[PBE0-D3(BJ)//ωB97X-D3(BJ)] gas-phase dissociation ZrCpCl2 → ZrCl2 + Cp (remark: not checked against measurements): ΔE_diss(0 K) = 4.71 eV
[r2SCAN-D4//ωB97X-D3(BJ)] the gas-phase dissociative ionization e⁻ + Ni(MeCp)H → NiH⁺ + MeCp + 2 e⁻ (remark: not checked against measurements): Eth (thermochemical, 0 K) = 11.56 eV
[one-shot HSE06 on r2SCAN+rVV10 orbitals and geometries] Pca2_1 HfO2 (101) slab in vacuum (8 cation layers), in-plane lattice biaxially strained by -3%, c is the polar axis, negative face decorated with H⁺ and positive face with OH⁻, each at 1 per 34 Å² (remark: not checked against measurements): surface energy σ (mean of both faces, relative to the equally strained crystal and free H2O at 0 K) = 1.13 J/m², energy relative to the bulk monoclinic (P21/c) phase without strain and free H2O at 0 K = 462.3 meV per cation, parent-crystal energy at the film's strain, referenced to the bulk monoclinic P21/c phase at zero strain = 159.9 meV per cation
[HSE06 hybrid DFT] Si dangling bond, Si_3 backbonds, near the SiO2/Si0.75Ge0.25(001) interface with Si0.75Ge0.25 pseudomorphic to Si, 0.8 Å into the Si0.75Ge0.25 from interface 2, total charge 0, reaction: Si-H → bare Si + H on a nearby anion (remark: one path at one site in one model; this method missed its lab check): forward energy barrier = 2.80 eV, reverse activation energy = 0.09 eV, EFS − EIS = 2.71 eV